Calculated properties

We ran PBE0-D3(BJ)//ωB97X-D3(BJ) on the gas-phase dissociative ionization e⁻ + AlMe(OH) → Al(OH) + CH3⁺ + 2 e⁻ (remark: not checked against measurements) and found that its minimum energy thermochemically required for the reaction at 0 K is 11.50 eV.
When the CCl₂I + Br⁺ + 2e⁻ channel in the electron ionization of gas-phase CCl₂BrI is calculated with ωB97M-V//ωB97X-D3(BJ), the minimum energy thermochemically required for the reaction at 0 K is 13.88 eV.
When the gas-phase dissociative electron attachment e⁻ + NbO(OMe)3 → NbO(OMe)2⁻ + OCH3 is calculated with PBE0-D3(BJ)//ωB97X-D3(BJ) (remark: not checked against measurements), the minimum energy thermochemically required for the reaction at 0 K is 3.71 eV.
When gas-phase negative ion formation via e⁻ + GeI₂ → GeI + I⁻ is calculated with PBE0-D3(BJ)//ωB97X-D3(BJ) (remark: not checked against measurements), the minimum energy thermochemically required for the reaction at 0 K is -0.23 eV.
When the gas-phase dissociative electron attachment e⁻ + BMeI → BMe + I⁻ is calculated with ωB97M-V//ωB97X-D3(BJ) (remark: not checked against measurements), the minimum energy thermochemically required for the reaction at 0 K is -0.65 eV.
When the gas-phase dissociative electron attachment e⁻ + SiF3(acac) → SiF2(acac)⁻ + F (acac: acetylacetonato) is calculated with r2SCAN-D4//ωB97X-D3(BJ) (remark: not checked against measurements), the minimum energy thermochemically required for the reaction at 0 K is 4.72 eV.
When the gas-phase dissociative ionization e⁻ + Re(NH2) → Re + NH2⁺ + 2 e⁻ is calculated with CCSD(T)//ωB97X-D3(BJ) (remark: not checked against measurements), the minimum energy thermochemically required for the reaction at 0 K is 13.62 eV.
When the electron-induced dipolar dissociation of gaseous WF₄(NH₂) into WF₄⁺ and NH₂⁻ is calculated with B2GP-PLYP-D3(BJ)//ωB97X-D3(BJ) (remark: not checked against measurements), the minimum energy thermochemically required for the reaction at 0 K is 11.97 eV.
When the Mo(OH)₂ + O⁺ + 2e⁻ channel in the electron ionization of gas-phase MoO(OH)₂ is calculated with CCSD(T)//ωB97X-D3(BJ) (remark: not checked against measurements; a large triples correction; a ground state's spin is unsure), the minimum energy thermochemically required for the reaction at 0 K is 20.31 eV.
We ran PBE0-D3(BJ)//ωB97X-D3(BJ) on the gas-phase dissociative electron attachment e⁻ + SbH2Et → SbHEt + H⁻ (remark: not checked against measurements) and found that its minimum energy thermochemically required for the reaction at 0 K is 2.14 eV.
When the gas-phase dissociative electron attachment e⁻ + Hacnac → CH3NHC(CH3)CHCO⁻ + CH3 (parent molecule: 4-methylamino-3-penten-2-one) is calculated with B2GP-PLYP-D3(BJ)//ωB97X-D3(BJ) (remark: not checked against measurements; a ground state's spin is unsure), the minimum energy thermochemically required for the reaction at 0 K is 3.61 eV.
When dissociative electron attachment to gas-phase Si(CF₃)F producing SiF⁻ and CF₃ is calculated with r2SCAN-D4//ωB97X-D3(BJ) (remark: not checked against measurements), the minimum energy thermochemically required for the reaction at 0 K is 1.74 eV.
When BaCl⁻ formation by electron attachment to gas-phase BaCl₂ with loss of a neutral chlorine atom is calculated with B2GP-PLYP-D3(BJ)//ωB97X-D3(BJ) (remark: not checked against measurements), the minimum energy thermochemically required for the reaction at 0 K is 3.91 eV.
When the electron-induced dipolar dissociation of gaseous Sr(O₂CH)₂ into Sr(O₂CH)⁺ and O₂CH⁻ is calculated with PBE0-D3(BJ)//ωB97X-D3(BJ) (remark: not checked against measurements), the minimum energy thermochemically required for the reaction at 0 K is 7.23 eV.
When the gas-phase dissociative electron attachment e⁻ + CoOCl2 → CoOCl⁻ + Cl is calculated with B2GP-PLYP-D3(BJ)//ωB97X-D3(BJ) (remark: not checked against measurements), the minimum energy thermochemically required for the reaction at 0 K is -1.73 eV.
We ran CCSD(T)//ωB97X-D3(BJ) on the gas-phase ion-pair formation e⁻ + TiCl(OH) → TiCl⁺ + OH⁻ + e⁻ (remark: not checked against measurements) and found that its minimum energy thermochemically required for the reaction at 0 K is 10.71 eV.
We ran B2GP-PLYP-D3(BJ)//ωB97X-D3(BJ) on the gas-phase ion-pair formation e⁻ + Cu(hfac)(vtms) → Cu(hfac)⁻ + SiMe3(vinyl)⁺ + e⁻ (hfac: hexafluoroacetylacetonato, vtms: vinyltrimethylsilane) (remark: not checked against measurements) and found that its minimum energy thermochemically required for the reaction at 0 K is 9.67 eV.
When the gas-phase dissociative ionization e⁻ + GeCl2(NHMe2) → GeCl2 + HNMe2⁺ + 2 e⁻ is calculated with PBE0-D3(BJ)//ωB97X-D3(BJ) (remark: not checked against measurements), the minimum energy thermochemically required for the reaction at 0 K is 9.21 eV.
We ran r2SCAN-D4//ωB97X-D3(BJ) on the Ti(OH)₃⁺ + Cl + 2e⁻ channel in electron ionization of gaseous TiCl(OH)₃ (remark: not checked against measurements) and found that its minimum energy thermochemically required for the reaction at 0 K is 11.63 eV.
We ran PBE0-D3(BJ)//ωB97X-D3(BJ) on the gas-phase dissociative electron attachment e⁻ + guan → (CH3)2CHNC(N(CH3)2)NC(CH3)2⁻ + H (parent molecule: the neutral radical of the N,N'-diisopropyl-2-dimethylamidoguanidinato ligand) (remark: not checked against measurements) and found that its minimum energy thermochemically required for the reaction at 0 K is 1.37 eV.
When the gas-phase ion-pair formation e⁻ + SiH3(NC4H8) → SiH3⁻ + NC4H8⁺ (rearranged) + e⁻ (ligand: pyrrolidino) is calculated with B2GP-PLYP-D3(BJ)//ωB97X-D3(BJ) (remark: not checked against measurements), the minimum energy thermochemically required for the reaction at 0 K is 7.71 eV.
When the gas-phase dissociative electron attachment e⁻ + ZrCl3(dmp) → ZrCl3 + dmp⁻ (dmp: 3-dimethylaminopropyl) is calculated with B2GP-PLYP-D3(BJ)//ωB97X-D3(BJ) (remark: not checked against measurements), the minimum energy thermochemically required for the reaction at 0 K is 3.96 eV.
We ran B2GP-PLYP-D3(BJ)//ωB97X-D3(BJ) on gas-phase negative ion formation via e⁻ + SbH₂Cl → SbHCl + H⁻ (remark: not checked against measurements) and found that its minimum energy thermochemically required for the reaction at 0 K is 2.10 eV.
We ran ωB97M-V//ωB97X-D3(BJ) on gas-phase negative ion formation via e⁻ + TeO₂Br₂ → TeOBr₂ + O⁻ (remark: not checked against measurements) and found that its minimum energy thermochemically required for the reaction at 0 K is 0.49 eV.
We ran r2SCAN-D4//ωB97X-D3(BJ) on gas-phase negative ion formation via e⁻ + MoF(OH) → Mo(OH) + F⁻ (remark: not checked against measurements) and found that its minimum energy thermochemically required for the reaction at 0 K is 2.11 eV.
When dissociative attachment (e + SeI → Se + I⁻, gas phase) is calculated with r2SCAN-D4//ωB97X-D3(BJ) (remark: not checked against measurements), the minimum energy thermochemically required for the reaction at 0 K is -0.85 eV.
When the PO(OH) + O⁺ + 2e⁻ channel in the electron ionization of gas-phase PO₂(OH) is calculated with r2SCAN-D4//ωB97X-D3(BJ) (remark: not checked against measurements), the minimum energy thermochemically required for the reaction at 0 K is 18.81 eV.
When the CF₂ICFI⁺ + F + 2e⁻ channel in electron ionization of gaseous CF₂ICF₂I (parent molecule: tetrafluoro-1,2-diiodoethane) is calculated with r2SCAN-D4//ωB97X-D3(BJ), the minimum energy thermochemically required for the reaction at 0 K is 12.71 eV.
We ran r2SCAN-D4//ωB97X-D3(BJ) on the Rh(CO)₃⁺ + F + 2e⁻ channel in electron ionization of gaseous RhF(CO)₃ (remark: not checked against measurements) and found that its minimum energy thermochemically required for the reaction at 0 K is 12.03 eV.
When the gas-phase dissociative ionization e⁻ + ReO(OMe) → ReO + OCH3⁺ (rearranged) + 2 e⁻ is calculated with PBE0-D3(BJ)//ωB97X-D3(BJ) (remark: not checked against measurements; a ground state's spin is unsure; lacks the spin-orbit correction), the minimum energy thermochemically required for the reaction at 0 K is 11.95 eV.
When the gas-phase ion-pair formation e⁻ + IrCp(CO)2 → Ir(CO)2⁻ + Cp⁺ + e⁻ is calculated with r2SCAN-D4//ωB97X-D3(BJ) (remark: not checked against measurements), the minimum energy thermochemically required for the reaction at 0 K is 10.02 eV.
We ran B2GP-PLYP-D3(BJ)//ωB97X-D3(BJ) on the gas-phase ion-pair formation e⁻ + SbH2(vinyl) → SbH2⁻ + C2H3⁺ + e⁻ (remark: not checked against measurements) and found that its minimum energy thermochemically required for the reaction at 0 K is 10.06 eV.